Computed values

When rock-salt NbC (No. 225) is calculated with AM05, the DOS near E_F (about ±0.4 eV) is 0.366 states/eV per atom.
When Y4HfZrN6 (C2/m) is calculated with r²SCAN+SOC, the DOS near E_F (about ±0.4 eV) is 0.186 states/eV per atom.
We ran HSE06 on trigonal Ga3N2As (No. 156) and found that its DOS near E_F (about ±0.4 eV) is 0.057 states/eV per atom.
When rhombohedral Y6BiO12 (No. 148) (uniaxially strained by -2.4% along [0001]) is calculated with HISS, the DOS near E_F (about ±0.4 eV) is 0.430 states/eV per atom, the energy difference ΔE with respect to the unstrained lattice is 5.889 meV atom⁻¹ and the σ (uniaxial, tension positive) is -5.798 GPa.
We ran HSE06 on tetragonal LuScCu4O8 (No. 82) and found that its DOS near E_F (about ±0.4 eV) is 0.134 states/eV per atom, its spin polarization near the Fermi level is 100 %, its maximum site-projected spin moment is 0.477 μ_B and its ScCu2O4–LuCu2O4 mixing energy (I41/a endmembers as reference) is 2.094 meV atom⁻¹.
When orthorhombic KInS (No. 62) is calculated with SCAN+rVV10, the DOS near E_F (about ±0.4 eV) is 0.186 states/eV per atom.
We ran r2SCAN on monoclinic Sr4Cd3AgIn4 (No. 6) and found that its DOS near E_F (about ±0.4 eV) is 0.385 states/eV per atom, its highest zone-center phonon frequency of the computed cell is 149.5 cm-1 and its SrAgIn–SrCdIn mixing energy (Imm2 endmembers as reference) is -4.395 meV atom⁻¹.
When tetragonal Fe2CoNiPd4P4 (No. 121) is calculated with HSE06, the DOS near E_F (about ±0.4 eV) is 0.225 states/eV per atom, the VRH shear modulus G is 78.76 GPa, the E_Hill is 209.4 GPa, the highest zone-center phonon frequency of the computed cell is 467.1 cm-1, the FeCoPd2P2–FeNiPd2P2 mixing energy (P-4m2 endmembers as reference) is -11.32 meV atom⁻¹ and the Voigt-Reuss-Hill Poisson ratio ν_VRH is 0.329.
When La2Zn3Cd (P-6m2) is calculated with PBEsol, the DOS near E_F (about ±0.4 eV) is 0.798 states/eV per atom, the VRH shear modulus G is 25.78 GPa, the E_Hill is 66.82 GPa, the highest zone-center phonon frequency of the computed cell is 168.7 cm-1, the Voigt-Reuss-Hill Poisson ratio ν_VRH is 0.296 and the v_L (polycrystal) is 3.514 km/s.
When monoclinic ordered Ba0.5Sr0.5Bi5 (No. 12) (strained +2.25% in shear between [010] and [100]) is calculated with HSE06, the DOS near E_F (about ±0.4 eV) is 0.441 states/eV per atom, the energy difference ΔE with respect to the unstrained lattice is 0.597 meV atom⁻¹ and the shearing stress is 0.251 GPa.
When tetragonal Co4NiPtGa6 (No. 139) (pressurized to 10 GPa) is calculated with LDA, the DOS near E_F (about ±0.4 eV) is 0.432 states/eV per atom.
We ran PBEsol on monoclinic ordered CaIn2Si0.5Ge1.5 (No. 8) and found that its DOS near E_F (about ±0.4 eV) is 0.175 states/eV per atom, its VRH shear modulus G is 27.10 GPa, its E_Hill is 69.02 GPa, its highest zone-center phonon frequency of the computed cell is 281.8 cm-1, its CaIn2Ge2–CaIn2Si2 mixing energy (P-3m1 endmembers as reference) is 0.386 meV atom⁻¹ and its Voigt-Reuss-Hill Poisson ratio ν_VRH is 0.273.
We ran rev-vdW-DF2 on TaNbMo8 (Cmmm) and found that its DOS near E_F (about ±0.4 eV) is 0.533 states/eV per atom.
When In4Co4BiSb3 (P-43m) is calculated with r²SCAN-L, the DOS near E_F (about ±0.4 eV) is 0.810 states/eV per atom.
When monoclinic CVMo (No. 10) is calculated with LDA, the DOS near E_F (about ±0.4 eV) is 0.520 states/eV per atom.
When orthorhombic Hf6Mo2WPd3 (No. 65) is calculated with r2SCAN, the DOS near E_F (about ±0.4 eV) is 0.649 states/eV per atom, the highest zone-center phonon frequency of the computed cell is 207.9 cm-1 and the Hf2MoPd–Hf2WPd mixing energy (P4/mmm endmembers as reference) is 0.486 meV atom⁻¹.